Simulation summary

1. IrPt4Al5 (P4/mmm): r²SCAN D(E) averaged from about 0.2 eV below to about 0.2 eV above EF 0.351 states/eV per atom
2. Mo15Sn2Se19 (R-3c), biaxial ε∥ = -1%, (0001) plane: GGA-PBEsol lowest q = 0 optical phonon frequency ν_opt (minus sign if imaginary) 27.60 cm-1
3. C26H12F6P2S4 (P-1): PET-MAD-S 1.6+D3(BJ) (machine-learned potential) ΔEf -0.24 eV/atom
4. Ru5Rh (C2/m): r²SCAN lattice constant a 9.739 Å, b 2.702 Å, c-axis length 12.69 Å, ρ_calc 12.45 g/cm3, mean distance to the closest neighbouring atom 2.627 Å, lattice parameter β (conventional cell) 103.6 °